formula, symmetry, system, method, remark, result
low-density amorphous InGaZnO4 (5.24 g/cm³) with one O atom replaced by N, -, "at an O site originally bonded to Ga at 1.81 Å, Ga at 1.86 Å, Zn at 2.00 Å", DFT (r2SCAN), "a learned potential made the glass; not checked against measurements, and a related check on crystals missed; a single hole may be bound too weakly; one site in one model; in a larger cell the conduction band may take its electrons", (0/-) defect level below the bottom of the conduction band -0.07 eV; (0/-) defect level above the top of the valence band 1.53 eV
baddeleyite-type hafnium oxide, -, "substitutional Ti impurity at the Hf site, net spin 0 μB at charge 0 and 1 μB at charge -1", HISS, such values missed their lab check, "relaxation energy in charge state 0, from the equilibrium geometry of charge state -1 1.11 eV; dimensionless Huang–Rhys coupling constant S for the defect relaxing in charge state 0 from its charge -1 geometry 18; accepting-mode phonon energy ħΩ for charge state 0, along the 0/-1 configuration coordinate 55 meV; relaxation energy in charge state -1, from the equilibrium geometry of charge state 0 1.15 eV; dimensionless Huang–Rhys coupling constant S for the defect relaxing in charge state -1 from its charge 0 geometry 20; accepting-mode phonon energy ħΩ for charge state -1, along the 0/-1 configuration coordinate 52 meV"
ligand exchange [Cd(H2O)7]²⁺ + C2O4²⁻ ⇄ [Cd(C2O4)(H2O)4]⁰ + 3 H2O in aqueous medium, -, "ligand, in any protonation state: oxalate", PBE0-D3(BJ)/SMD//B3LYP-D4 with no outer waters, the same calculation in ωB97M-V/SMD missed its lab check; the method's mean absolute error on like measurements is 8.8 log units, log₁₀ K_bind (25 °C) 12.7
dissociation of adsorbed Ru(cyclo[C(CHCH3)CHCHCHCHCH]) into Ru* and cyclo[C(CHCH3)CHCHCHCHCH]* on Ru(10-11), -, -, rev-vdW-DF2, "this method missed its lab check; close to its periodic image, so may depend on the cell's size", activation energy (E_a) relative to the adsorbed reactant state 1.11 eV
gas-phase dissociative electron attachment e⁻ + GaHEt2 → GaHEt + C2H5⁻, -, -, PBE0-D3(BJ)//ωB97X-D3(BJ), not checked against measurements, reaction threshold energy from thermochemistry at 0 K 3.25 eV
"hydroxylated β-Ga2O3(010), with 5.8 terminal OH and 5.8 bridging OH per nm²", -, "band of the Ga-O stretch of OH bonded to Ga (the 3rd highest in wavenumber of 3 such; 2 modes per cell), 1.4 nm² cell", r2SCAN+rVV10, not checked against measurements; noisy force constants, out-of-plane IR intensity per cell 8.7 km/mol
amorphous In-Ga-Zn-O (In:Ga:Zn = 2:1:1), -, "O atom (bonded to 2 In and 1 Ga; 3.61 Å from the defect) at interstitial H (charge +1; as a hydroxyl; nearest metals In at 2.6 Å, In at 2.8 Å, Ga at 2.8 Å, In at 2.9 Å and Ga at 3.1 Å)", DFT (r2SCAN), "not checked against measurements; a learned potential made the glass; without the cell's charged background, about 0.2 eV higher per unit of positive charge; with the core hole its sign may differ", initial-state O 1s binding energy relative to the average for oxygen in the defect-free film -0.06 eV; initial-state oxygen 1s core-electron binding energy minus that of the same atom without the defect 0.18 eV
"O vacancy with extra NH, near the a-HfO2/a-InGa3Zn2O8 interface", -, 0.2 Å into the amorphous HfO2 from interface 1, hybrid DFT (HSE06), one site in one model; the passivant doesn't stay bonded at the defect; this method missed its lab check, "isotropic 14N hyperfine splitting constant of the atom bearing the most spin density, in the +4 charge state 23.2 MHz"
"MoCl5 adsorbed on Mo(110), with half a layer of O in threefold hollows (2×1)", -, "coverage 0.89 per nm², reacted: split into MoCl4 (on Mo and O) and Cl (on Mo), 1 Mo-Cl bond opened", vdW-DF2, not checked against measurements; other products may be lower, adsorption energy of the reacted state relative to the gas-phase molecule (negative if exothermic) -2.90 eV
In on N's site in free-standing monolayer h-BN, -, -, dielectric-dependent range-separated hybrid r2SCAN, a further charge may be stable, stable charge state at midgap Fermi level 0.00 e; highest accessible stable charge state q 1 e; q_min (stable charge states) -1 e
gas-phase dissociative ionization e⁻ + Ta(tBu)Cl4 → Ta(tBu)Cl3⁺ (rearranged) + Cl + 2 e⁻, -, -, ωB97M-V//ωB97X-D3(BJ), not checked against measurements, reaction threshold energy from thermochemistry at 0 K 10.17 eV
F-terminated bixbyite In2O3(111) (3.4 F nm⁻²), -, "reaction In* + 3 F* + 3 Al(CH3)3(g) → In vacancy + In(CH3)3(g) + 3 AlF(CH3)2(g) at a top In atom (originally bonded to 3 O and 3 F), 1.78 nm² cell", HSE06-D3(BJ)//r2SCAN+rVV10, r2SCAN+rVV10 missed its lab check on which materials etch, total reaction energy per atom removed 2.35 eV
B3 aluminum antimonide, -, "substitutional Sn impurity at the Al site, charge +1, no free-carrier scattering, 1e20 defects/cm³", r2SCAN + T-matrix and Boltzmann transport, this method missed its lab check on dopants that give free carriers; the defect's scattering is probably a little low, reduction in lattice thermal conductivity at 300 K 51 %; thermal resistivity increment ΔW (300 K) 16 m K/kW
β-silicon nitride, -, "C-vacancy pair (C_N–v_N), charge +1, spin 1/2, on the N site with 3 Si at a mean 1.74 Å and the N site with 3 Si at a mean 1.74 Å, about C1 symmetry", DD-PBE0 on HSE06 geometries, this charge is never the stable one, total spin population on the C atoms 0.78 electrons; total spin population on the N atoms 0.17 electrons; total spin population on the Si atoms 0.05 electrons
tetragonal dinickel boride (Ni2B), "I4/mcm, No. 140", r2SCAN structure, LAK + Boltzmann transport with a constant relaxation time, the same calculation in r2SCAN missed its lab check on Hall coefficients for a constant mean free path, "low-field ordinary Hall constant at 295 K for a field applied along the a direction (positive if hole-like) 1.28 ×10⁻¹⁰ m³/C; weak-field ordinary Hall constant at 295 K for a c-axis field (positive if hole-like) -0.602 ×10⁻¹⁰ m³/C; low-field ordinary Hall constant at 295 K, averaged over field directions (positive if hole-like) 0.650 ×10⁻¹⁰ m³/C"
amorphous MoO3 with 4.1 OH per nm² (a model of molybdenum's native oxide), -, "MoCl5 adsorbed on a full inhibitor layer of 3-hexyne (bound by hexyne + H* → C6H11*; 2.7 per nm²), less one molecule per cell,, 1.46 nm² cell", optB88-vdW//r2SCAN+rVV10, not checked against measurements; one patch of a glass that a learned potential made, "adsorption energy of the intact molecule, negative when bound -1.05 eV"
clean Si(001)-2×1, -, "band of the symmetric C-H stretch of CH3 bonded to Si (one mode per cell) at the reacting site after the step SiH3CH3(g) → SiH2CH3* + H* (at the two atoms of one dimer (bare Si and bare Ge)), 2.4 nm² cell", r2SCAN+rVV10, "not checked against measurements; this method's intensities are noisy on Si and Ge, and weak ones by twofold or more; the product may have lower forms", out-of-plane IR intensity per cell 0.2 km/mol
HfCl4 adsorbed on AlN(0001) with NH2 on 3/4 of the top Al atoms and NH3 on the remaining 1/4, -, "coverage 1.00 per nm², intact", r2SCAN+rVV10, the slab has an unscreened polarization field, deformation energy of the surface 2.72 eV; adsorbate preparation energy 3.71 eV; interaction energy between the distorted adsorbate and distorted surface -8.14 eV; nonlocal dispersion contribution to the adsorption energy -0.59 eV; zero-point energy change upon adsorption (ΔZPE) 0.03 eV; largest harmonic wavenumber of the adsorbed species 299 cm-1
Al_Ti in the TiN(001)/a-SiO2/TiN(001) stack with 1.7 excess O per nm², -, "in the electrode's outer plane at interface 1, at a site bonded to 5 N, 8.6×10¹³ per cm²", hybrid DFT (HSE06), one site in one model; only its sign was checked against measurements, "ΔΦ_B,n (> 0 when the effective work function increases) 0.01 eV"
α-PbO2-type TiO2 with 2 Al substituted for Ti and 1 O vacancy per 12 formula units, -, "lowest arrangement found, stress-free", HSE06 on r2SCAN+rVV10 geometries, the same calculation in r2SCAN+rVV10 missed its lab check; these methods wrongly put other TiO2 phases below rutile; the α-PbO2-type cell's phonons weren't tested, energy with the rutile phase taken as zero 22.9 meV per formula unit
the transition state for diffusion of O into the Si-terminated CoSi2(111) surface, -, "the most weakly bound atom of an adsorbed layer of 10.1 O atoms/nm² (5 per cell), with the others left on the surface, between its most stable site up to 2.58 Å deep and that 2.58 to 5.16 Å deep", rev-vdW-DF2, "the layer reconstructs the surface, and other reconstructions may be lower; the saddle leads to a state with a displaced host atom", largest O-induced displacement of a host atom (all O atoms in the cell combined) 2.21 Å; O-induced host strain energy (supercell total for all O atoms) 5.42 eV
"bare Cu(111) following bromine adsorption, 1.5 × 10¹⁴ cm⁻² Br added", -, 0.66 nm² cell, r2SCAN+rVV10, -, "pre-modification mean Bader charge of surface Cu that becomes bonded to 1 added Br -0.03 e; Q_Bader (mean, after modification) of surface Cu bonded to 1 added Br 0.10 e; mean d(Cu–Cu) of intact back bonds, pre-modification, surface Cu receiving 1 added Br 2.513 Å; final mean length of surviving Cu–Cu back bonds at surface Cu coordinated by 1 added Br 2.537 Å"
diamond-cubic germanium, "Fd-3m, No. 227", "C-Sb pair (C_Ge–Sb_Ge), at the measured lattice, charge +1, atom: Sb with 1 C at 2.27 Å and 3 Ge at 2.67 Å, part of the defect", HSE06 ΔSCF on r2SCAN geometries, "such values missed their lab check, which had only other elements; one k-point can split like atoms by about 0.3 eV", Sb 3d BE shift referenced to the antimony-on-germanium defect with charge +1 0.31 eV
"model Cu native oxide (Cu2O(100), [μ-OH] = 5.6 nm⁻²) vs. model SiOCH (methylated a-SiO2, [Si-CH3] = 2.8 nm⁻², [OH] = 1.4 nm⁻²)", -, "initial uptake of bis(ethylcyclopentadienyl)ruthenium after the inhibitor ethanol (100 Pa; a layer with a one-molecule gap in each cell wherever it stays), precursor at 10 Pa", transition-state theory on rev-vdW-DF2//r2SCAN+rVV10 (no better than guessing on published processes), "this method missed its lab check on sticking probabilities; first steps on ideal surfaces, not a film's selectivity; one patch of a glass that a learned potential made; the limits are for a further step that takes 1 s or no time; the slab may have a lower form; this approach missed its lab check on selectivity; uptake on SiOCH is rough; uptake on oxidised Cu is rough", "lower bound on log₁₀(r_Cu,ox/r_SiOCH) for oxidized Cu at 150 °C -0.6; upper estimate of the log10 relative uptake rate, surface-oxidized Cu versus SiOCH, at 150 °C 2.3"